When Mg5PbGe6O18 (P1) (middle pair) is calculated with Hartree-Fock (remark: doubtful: it includes the strain energy of another functional's geometry), the E_int of the pair (< 0 for attraction) is -2.065 eV.
When Al3Ni12V2Zr13 (Pm, No. 6) (two widely spaced dopants) is calculated with DFT-r2SCAN (remark: doubtful: it includes the strain energy of another functional's geometry), the E_int of the pair (< 0 for attraction) is 0.372 eV.
When Zr2La13Ca (Amm2, No. 38) (middle pair) is calculated with DFT-r2SCAN (remark: doubtful), the E_int of the pair (< 0 for attraction) is -0.030 eV.
We ran HISS on Zn4PtPd12La6 (Im-3m, No. 229) (two widely spaced dopants) (remark: doubtful: it includes the strain energy of another functional's geometry) and found that its E_int of the pair (< 0 for attraction) is 0.009 eV.
We ran DFT-PBEsol on Al5In2GeSb6 (P1, No. 1) (two widely spaced dopants) (remark: doubtful: the reference from which the result counts may be unsound) and found that its E_int of the pair (< 0 for attraction) is 0.081 eV.
When Zn3Au2Cu16Pt3 (P1, No. 1) (middle pair) is calculated with DFT-HSE06 (remark: doubtful: it includes the strain energy of another functional's geometry), the E_int of the pair (< 0 for attraction) is -0.043 eV.
We ran PET-OMat-S (machine-learned potential) on Sn2Ge2BSi7 (P1, No. 1) (small pair separation) and found that its E_int of the pair (< 0 for attraction) is 0.574 eV.
When Pt11PdTe6 (P1, No. 1) (small pair separation) is calculated with optB88-vdW (remark: doubtful: it includes the strain energy of another functional's geometry), the E_int of the pair (< 0 for attraction) is 0.183 eV.
We ran DFT-r2SCAN on Nb3Fe3SO11 (P1, No. 1) (middle pair) (remark: not the ground state; doubtful: it includes the strain energy of another functional's geometry) and found that its E_int of the pair (< 0 for attraction) is 0.096 eV.
We ran r2SCAN+D3(BJ)-ATM on Sr6Ga9Al13Zn2 (C2) (middle pair) (remark: doubtful) and found that its E_int of the pair (< 0 for attraction) is 0.062 eV.
When V7SiAl4C4 (P-3m1) (middle pair) is calculated with MACE-MPA-0 (machine-learned potential), the E_int of the pair (< 0 for attraction) is 0.051 eV.
When Sn9Cu10Cd2Au3La6 (C2, No. 5) (middle pair) is calculated with DFT-PBEsol (remark: doubtful), the E_int of the pair (< 0 for attraction) is -0.027 eV.
When Pd25Ta9Si2 (Cm, No. 8) (small pair separation) is calculated with DFT-r2SCAN (remark: doubtful), the E_int of the pair (< 0 for attraction) is 0.938 eV.
When Bi2Nb9S16 (Cm, No. 8) (small pair separation) is calculated with HSE06+D3(BJ) (remark: doubtful: it includes the strain energy of another functional's geometry), the E_int of the pair (< 0 for attraction) is 0.275 eV.
When Ir4PdTi11 (Cc, No. 9) (two widely spaced dopants) is calculated with DFT-PBEsol (remark: doubtful: the cell, or its vacuum, may be too small for this result), the E_int of the pair (< 0 for attraction) is 0.220 eV.
We ran HISS on Ga6AuPd5Mg3Ca3 (P31m, No. 157) (middle pair) (remark: doubtful: it includes the strain energy of another functional's geometry) and found that its E_int of the pair (< 0 for attraction) is 0.063 eV.
When Be6Cd2Zn4Te11Br (P3m1) (far pair) is calculated with PET-OMat-S (machine-learned potential), the E_int of the pair (< 0 for attraction) is -0.255 eV.
We ran HSEsol on CrMg5Si6O18 (Ima2, No. 46) (two widely spaced dopants) (remark: doubtful: it includes the strain energy of another functional's geometry) and found that its E_int of the pair (< 0 for attraction) is -0.022 eV.
We ran DFT-HSE06 on Al4IrCo7Ta4 (Fd-3m, No. 227) (two widely spaced dopants) (remark: doubtful: it includes the strain energy of another functional's geometry) and found that its E_int of the pair (< 0 for attraction) is -0.050 eV.
We ran HSE12s on Re3Ta3S11Cl (P-1, No. 2) (two widely spaced dopants) (remark: doubtful: it includes the strain energy of another functional's geometry) and found that its E_int of the pair (< 0 for attraction) is 0.196 eV.
We ran PET-MAD-S 1.6+D3(BJ) (machine-learned potential) on BiSb11Te12 (C2/m, No. 12) (two widely spaced dopants) and found that its E_int of the pair (< 0 for attraction) is 0.004 eV.
We ran PET-OMat-S (machine-learned potential) on Pd6IrCo5 (Cm, No. 8) (two widely spaced dopants) and found that its E_int of the pair (< 0 for attraction) is 0.233 eV.
When SnGaIn6P6 (P1, No. 1) (small pair separation) is calculated with BEEF-vdW (remark: doubtful: it includes the strain energy of another functional's geometry), the E_int of the pair (< 0 for attraction) is -0.944 eV.
We ran PET-MAD-S 1.6 (machine-learned potential) on Pd7SiAl8 (I4/mmm, No. 139) (small pair separation) and found that its E_int of the pair (< 0 for attraction) is 0.107 eV.